{"formula": "ordered W₀.₅Mo₀.₅O₃", "sg": "No. 31", "xc": "r2SCAN+D4", "net spin moment [Bohr magnetons per atom]": 0.00}